{"compound": "Sn₂ZrF₈", "space_group": "C2/m, No. 12", "method": "rev-vdW-DF2", "remark": "doubtful", "mean electron mass [electron masses]": 1.08}
{"compound": "Hf5SSe8Te", "space_group": "Cm", "method": "vdW-DF2", "remark": "doubtful", "mean electron mass [electron masses]": 0.48}
{"compound": "WMo₂S₅Te", "space_group": "Cm, No. 8", "method": "r²SCAN+D3(BJ)", "mean electron mass [electron masses]": 0.64}
{"compound": "Mo₂SeTe₃", "space_group": "Cm, No. 8", "system": "2D form, number of layers: 1", "method": "DFT-HSE06", "mean electron mass [electron masses]": 0.54}
{"compound": "Mg₂Zn₃S₂Te₃", "space_group": "R3m, No. 160", "method": "DFT-PBEsol", "mean electron mass [electron masses]": 0.17}
{"compound": "Y3BiO4Se2", "space_group": "Amm2", "method": "DFT-r2SCAN", "mean electron mass [electron masses]": 0.93}
{"compound": "BaPdTe", "space_group": "I4₁md, No. 109", "method": "DFT-PBEsol", "mean electron mass [electron masses]": 0.12}
{"compound": "Hf2Pt2GaBi", "space_group": "I-42d", "method": "DFT-r2SCAN", "mean electron mass [electron masses]": 0.70}